First-principles data

Within transition-state theory on r2SCAN+rVV10, the reaction HfCl4 → HfCl3* + Cl* (dissociative adsorption) on InAs(110) clean surface (in-plane supercell area 1.57 nm²) (remark: this method missed its lab check on barriers) is found to have a log10 of the rate coefficient in s⁻¹ for crossing the barrier out of the adsorbed state at 100 °C of 5.4, a log10 of the rate coefficient in s⁻¹ for crossing the barrier out of the adsorbed state at 200 °C of 7.0, a log10 of the rate coefficient in s⁻¹ for crossing the barrier out of the adsorbed state at 300 °C of 8.0 and a log10 of the rate coefficient in s⁻¹ for crossing the barrier out of the adsorbed state at 400 °C of 8.7.

The reaction CH3* + H* → CH4(g) (recombinative desorption) at two neighbouring top atoms (Ga-CH3 and Ga-H) on In0.25Ga0.75N(0001) with H background coverage around the reaction site (θ_H = 0.75 ML, cell area 1.11 nm²) was studied in transition-state theory on RPBE//r2SCAN+rVV10 (remark: r2SCAN+rVV10 missed its lab check on barriers; one random arrangement of the alloy), where its log10 of k in 1/s for the activated step at a temperature of 700 °C equals 1.7, its log10 of k in 1/s for the activated step at a temperature of 900 °C equals 3.7 and its log10 of k in 1/s for the activated step at a temperature of 1100 °C equals 5.1.

The reaction H* + H* → H2(g) (recombinative desorption) at the two atoms of one dimer (Si-H and Si-H) on H-covered Si0.5Ge0.5(001)-2×1 (in-plane supercell area 2.46 nm²) was studied in transition-state theory on ωB97M-V//r2SCAN+rVV10 with a CCSD(T) cluster correction (remark: r2SCAN+rVV10 missed its lab check on barriers; one random arrangement of the alloy), where its log10 of k in 1/s for the activated step at a temperature of 400 °C equals -7.9, its log10 of k in 1/s for the activated step at a temperature of 600 °C equals -3.0, its log10 of k in 1/s for the activated step at a temperature of 800 °C equals 0.1 and its log10 of k in 1/s for the activated step at a temperature of 1000 °C equals 2.2.

The reaction Si3H8(g) → SiH(SiH3)2* + H* (dissociative adsorption) at neighbouring atoms of two dimers in one row (bare Si and bare Si) on otherwise H-covered Si(001)-2×1 (2.36 nm² cell) was studied in transition-state theory on HSE06-D3(BJ)//r2SCAN+rVV10 (remark: r2SCAN+rVV10 missed its lab check on barriers; the saddle may be that of another motion), where its log10 of the rate coefficient in s⁻¹ for crossing the barrier out of the adsorbed state at 1000 °C equals 12.1.

Within transition-state theory on RPBE//r2SCAN+rVV10, the etch step (*NH)SiF3 + HF(g) + H2O(g) → *NH2 + H2O(g) + SiF4(g) (HF breaking the last Si-N back bond, with H2O as the proton's relay) on α-cristobalite SiO2(101) with 4.9 single silanols per nm² (1.63 nm² cell) (remark: r2SCAN+rVV10 missed its lab check on barriers; a lower path may exist) is found to have a common logarithm of the rate coefficient in s⁻¹ for crossing the barrier from the adsorbed state at 25 °C of -6.2, a common logarithm of the rate coefficient in s⁻¹ for crossing the barrier from the adsorbed state at 250 °C of 1.0 and a common logarithm of the rate coefficient in s⁻¹ for crossing the barrier from the adsorbed state at 600 °C of 4.9.

Within transition-state theory on r2SCAN+rVV10, the reaction AsH2C(CH3)3(g) → AsHC(CH3)3* + H* (dissociative adsorption; AsHC(CH3)3 goes to the In atom and H to the P atom) at two bonded surface atoms (bare In and bare P) on pristine InP(110) (A_cell = 1.47 nm²) (remark: this method missed its lab check on barriers) is found to have a common logarithm of the rate coefficient in s⁻¹ for reaction from the adsorbed state at T = 400 °C of 5.2, a common logarithm of the rate coefficient in s⁻¹ for reaction from the adsorbed state at T = 550 °C of 6.6 and a common logarithm of the rate coefficient in s⁻¹ for reaction from the adsorbed state at T = 700 °C of 7.5.

Within transition-state theory on RPBE//r2SCAN+rVV10, the reaction P (adatom) + Si (top layer) → P (top layer) + Si (adatom) (an adatom's exchange into the top layer) on clean Si0.75Ge0.25(001)-(2×1) with a_in-plane = a_Si (ε = −1.0%) (in-plane supercell area 2.36 nm²) (remark: not checked against measurements; one random arrangement of the alloy) is found to have a log10 of k in 1/s for the activated step at a temperature of 400 °C of 6.1, a log10 of k in 1/s for the activated step at a temperature of 600 °C of 7.8, a log10 of k in 1/s for the activated step at a temperature of 800 °C of 8.9 and a log10 of k in 1/s for the activated step at a temperature of 1000 °C of 9.6.

The ligand transfer O* + SO2Cl2 → O-SO2Cl* + Cl*, which hands Cl to a top Hf atom (originally bonded to 6 O) on clean (-111) facet of m-HfO2 (1.31 nm² slab cell) was studied in transition-state theory on ωB97M-V//r2SCAN+rVV10 (remark: not checked against measurements; the barrier may be largely the molecule's release from another site; the ligand ends on another atom), where its log10 of the unimolecular rate constant in s⁻¹ at 150 °C, adsorbed state to transition state equals 6.8, its log10 of the unimolecular rate constant in s⁻¹ at 250 °C, adsorbed state to transition state equals 7.9 and its log10 of the unimolecular rate constant in s⁻¹ at 350 °C, adsorbed state to transition state equals 8.6.

Within transition-state theory on HSE06-D3(BJ)//r2SCAN+rVV10, the reaction GeH4(g) → GeH3* + H* (dissociative adsorption; GeH3 goes to the P atom and H to the Ge atom) at the two atoms of one dimer (bare Ge and bare P) on clean (001) surface of germanium with 2×1 periodicity (in-plane supercell area 2.56 nm²) (remark: r2SCAN+rVV10 missed its lab check on barriers) is found to have a log10 of the rate coefficient in s⁻¹ for crossing the barrier out of the adsorbed state at 300 °C of 7.8, a log10 of the rate coefficient in s⁻¹ for crossing the barrier out of the adsorbed state at 400 °C of 8.4 and a log10 of the rate coefficient in s⁻¹ for crossing the barrier out of the adsorbed state at 500 °C of 8.9.

The reaction Ga (second layer) + Si (top layer) → Ga (top layer) + Si (second layer) (direct exchange between the top two layers; the two bonded atoms swap places directly, with no adatom or vacancy to help) on adsorbate-free Si(001)-(2×1) strained biaxially by −1.5% in the surface plane (in-plane supercell area 2.29 nm²) was studied in transition-state theory on HSE06-D3(BJ)//r2SCAN+rVV10 (remark: not checked against measurements; its electronic state is in doubt), where its log10 of the rate constant in s⁻¹ from an intermediate at 400 °C equals 4.3, its log10 of the rate constant in s⁻¹ from an intermediate at 600 °C equals 6.4, its log10 of the rate constant in s⁻¹ from an intermediate at 800 °C equals 7.7 and its log10 of the rate constant in s⁻¹ from an intermediate at 1000 °C equals 8.6.

Within transition-state theory on r2SCAN+rVV10, the etch step Br2(g) → Br (on 1 In and 1 Zn) + Br (on 1 O) (Br2 breaking its Br-Br bond) on amorphous-phase InGaZnO4 with a clean, unfunctionalized surface (A_cell = 1.16 nm²) (remark: not checked against measurements; a lower path may exist; one patch of a glass that a learned potential made) is found to have a log10 of the rate constant of crossing the barrier in s⁻¹ (from an intermediate, 25 °C) of 6.2, a log10 of the rate constant of crossing the barrier in s⁻¹ (from an intermediate, 250 °C) of 8.8 and a log10 of the rate constant of crossing the barrier in s⁻¹ (from an intermediate, 600 °C) of 10.2.

Within transition-state theory on RPBE//r2SCAN+rVV10, the reaction O-H* + O-Mg(C5H5)* → (O)2Mg* + CpH (later ligand exchange; following O-H* + MgCp2 → O-Mg(C5H5)* + CpH; the grafted Mg is bonded to one O and two OH of the surface) on hydroxylated α-Al2O3(0001), with 15.3 bridging OH per nm² (1.37 nm² cell) (remark: r2SCAN+rVV10 missed its lab check on barriers; the products lie above the transition state) is found to have a log10 of k in 1/s for the activated step at a temperature of 100 °C of 1.2, a log10 of k in 1/s for the activated step at a temperature of 200 °C of 3.6, a log10 of k in 1/s for the activated step at a temperature of 300 °C of 5.1 and a log10 of k in 1/s for the activated step at a temperature of 400 °C of 6.2.

Within transition-state theory on rev-vdW-DF2//r2SCAN+rVV10, the reaction Si (adatom) + Al (top layer) → Si (top layer) + Al (adatom) (an adatom's exchange into the top layer) on clean (110) surface of AlAs (in-plane supercell area 1.36 nm²) (remark: not checked against measurements; a structure isn't fully relaxed) is found to have a log10 of k in 1/s for the activated step at a temperature of 400 °C of 4.5, a log10 of k in 1/s for the activated step at a temperature of 550 °C of 6.0 and a log10 of k in 1/s for the activated step at a temperature of 700 °C of 7.1.

The reaction O-GaMe2* + H2O → O-GaMe(OH)* + CH4 (co-reactant's ligand exchange; following O-H* + GaMe3 → O-GaMe2* + CH4; the grafted Ga is bonded to one O and one OH of the surface) on hydroxylated β-Ga2O3(010), with 5.8 terminal OH and 5.8 bridging OH per nm² (1.37 nm² cell) was studied in transition-state theory on HSE06-D3(BJ)//r2SCAN+rVV10 (remark: r2SCAN+rVV10 missed its lab check on barriers), where its log10 of the rate coefficient in s⁻¹ for crossing the barrier out of the adsorbed state at 300 °C equals 5.4 and its log10 of the rate coefficient in s⁻¹ for crossing the barrier out of the adsorbed state at 400 °C equals 6.5.

The reaction Ru(dmbd)(CO)3 → C9H9O3Ru* + H* (dissociative adsorption; dmbd = 2,3-dimethylbutadiene) on bare Ru(0001) surface (in-plane supercell area 1.01 nm²) was studied in transition-state theory on r2SCAN+rVV10 (remark: this method missed its lab check on barriers; a lower path may exist), where its log10 of the rate coefficient in s⁻¹ for crossing the barrier out of the adsorbed state at 100 °C equals -2.4, its log10 of the rate coefficient in s⁻¹ for crossing the barrier out of the adsorbed state at 200 °C equals 0.8, its log10 of the rate coefficient in s⁻¹ for crossing the barrier out of the adsorbed state at 300 °C equals 3.0 and its log10 of the rate coefficient in s⁻¹ for crossing the barrier out of the adsorbed state at 400 °C equals 4.5.

Within transition-state theory on HSE06-D3(BJ)//r2SCAN+rVV10 with a CCSD(T) cluster correction, the reaction SiH3* + H* → SiH2* + H2(g) (elimination from an adsorbed fragment; the group's H leaves with the other site's H, and its Si atom bonds to that site) at two neighbouring top atoms (Si-SiH3 and Si-H) on (0001) surface of 4H-SiC with H adsorbed on the remaining sites (A_cell = 0.98 nm²) (remark: not checked against measurements) is found to have a decimal log of the per-second rate constant for surmounting the reaction barrier at 1100 °C of 0.6, a decimal log of the per-second rate constant for surmounting the reaction barrier at 1350 °C of 2.5 and a decimal log of the per-second rate constant for surmounting the reaction barrier at 1600 °C of 3.9.

Within transition-state theory on r2SCAN+rVV10, the reaction N-H* + BCl3 → N-BCl2* + HCl (first ligand exchange) on β-Si3N4(0001) with 6.0 NH2 and 6.0 NH per nm² (1.50 nm² cell) (remark: this method missed its lab check on barriers; the saddle may be that of another motion) is found to have a log10 of the rate coefficient in s⁻¹ for crossing the barrier out of the adsorbed state at 100 °C of 0.9, a log10 of the rate coefficient in s⁻¹ for crossing the barrier out of the adsorbed state at 200 °C of 3.4, a log10 of the rate coefficient in s⁻¹ for crossing the barrier out of the adsorbed state at 300 °C of 5.1 and a log10 of the rate coefficient in s⁻¹ for crossing the barrier out of the adsorbed state at 400 °C of 6.3.

The reaction O-H* + TiCl4 → O-TiCl3* + HCl (first ligand exchange) on m-ZrO2(-111) surface hydroxylated with 4.5 bridge-bonded OH per nm² (in-plane supercell area 1.33 nm²) was studied in transition-state theory on rev-vdW-DF2//r2SCAN+rVV10 (remark: r2SCAN+rVV10 missed its lab check on barriers), where its log10 of the rate coefficient in s⁻¹ for crossing the barrier out of the adsorbed state at 100 °C equals 3.7, its log10 of the rate coefficient in s⁻¹ for crossing the barrier out of the adsorbed state at 200 °C equals 5.5, its log10 of the rate coefficient in s⁻¹ for crossing the barrier out of the adsorbed state at 300 °C equals 6.7 and its log10 of the rate coefficient in s⁻¹ for crossing the barrier out of the adsorbed state at 400 °C equals 7.5.

Within transition-state theory on rev-vdW-DF2//r2SCAN+rVV10, the etch step *W + *O → WO(g) (the W is an adatom, and takes O from the terrace) on W(110) with a terrace O coverage of 0.9 nm⁻² (1.13 nm² slab cell) (remark: not checked against measurements; a higher saddle may lie on the way; the products lie above the transition state) is found to have a log10 of the rate constant of the barrier-crossing step at 25 °C, with k in s⁻¹ of -9.3, a log10 of the rate constant of the barrier-crossing step at 250 °C, with k in s⁻¹ of 0.1 and a log10 of the rate constant of the barrier-crossing step at 600 °C, with k in s⁻¹ of 5.1.

Within transition-state theory on rev-vdW-DF2//r2SCAN+rVV10, the reaction P (second layer) + Si (top layer) → P (top layer) + Si (second layer) (direct exchange between the top two layers; the two bonded atoms swap places directly, with no adatom or vacancy to help) on clean Si(001)-2×1, strained by −3.0% in its plane (2.22 nm² cell) (remark: not checked against measurements) is found to have a log10 of k in 1/s for the activated step at a temperature of 400 °C of 5.4, a log10 of k in 1/s for the activated step at a temperature of 600 °C of 7.2, a log10 of k in 1/s for the activated step at a temperature of 800 °C of 8.4 and a log10 of k in 1/s for the activated step at a temperature of 1000 °C of 9.2.

The reaction N2H4(g) → N2H3* + H* (dissociative adsorption; N2H3 goes to the Al atom and H to the N atom) at two bonded surface atoms (bare Al and bare N) on clean (10-10) surface of AlN (in-plane supercell area 1.23 nm²) was studied in transition-state theory on RPBE//r2SCAN+rVV10 (remark: r2SCAN+rVV10 missed its lab check on barriers), where its log10 of the rate coefficient in s⁻¹ for crossing the barrier out of the adsorbed state at 1100 °C equals 11.7, its log10 of the rate coefficient in s⁻¹ for crossing the barrier out of the adsorbed state at 1350 °C equals 12.0 and its log10 of the rate coefficient in s⁻¹ for crossing the barrier out of the adsorbed state at 1600 °C equals 12.1.

The reaction CH3* + H* → CH4(g) (recombinative desorption) at two neighbouring top atoms (Ga-CH3 and Ga-H) on GaN (0001) (otherwise H-covered, in-plane strain: +3.0%) (θ_H = 0.75 ML, cell area 1.11 nm²) was studied in transition-state theory on RPBE//r2SCAN+rVV10 (remark: r2SCAN+rVV10 missed its lab check on barriers), where its log10 of k in 1/s for the activated step at a temperature of 700 °C equals 0.9, its log10 of k in 1/s for the activated step at a temperature of 900 °C equals 3.0 and its log10 of k in 1/s for the activated step at a temperature of 1100 °C equals 4.4.

Within transition-state theory on rev-vdW-DF2//r2SCAN+rVV10, the reaction H* + Cl* → HCl(g) (recombinative desorption) at neighbouring atoms of two dimers in one row (Ge-H and Sn-Cl) on clean Ge(001)-(2×1) apart from the reaction site (in-plane supercell area 2.56 nm²) (remark: r2SCAN+rVV10 missed its lab check on barriers; the products lie above the transition state; the saddle may be that of another motion) is found to have a log10 of k in 1/s for the activated step at a temperature of 300 °C of 4.1, a log10 of k in 1/s for the activated step at a temperature of 400 °C of 5.6 and a log10 of k in 1/s for the activated step at a temperature of 500 °C of 6.7.

The etch step *Al + *F → AlF(g) (the Al is an adatom, and takes F from the terrace) on NiAl(110) surface carrying 1.1 F atoms per nm² on its terrace (0.92 nm² slab cell) was studied in transition-state theory on r2SCAN+rVV10 (remark: not checked against measurements; another form of the site takes a further ligand with no barrier; the products lie above the transition state), where its log10 of the rate constant of the barrier-crossing step at 25 °C, with k in s⁻¹ equals 11.0, its log10 of the rate constant of the barrier-crossing step at 250 °C, with k in s⁻¹ equals 11.6 and its log10 of the rate constant of the barrier-crossing step at 600 °C, with k in s⁻¹ equals 11.9.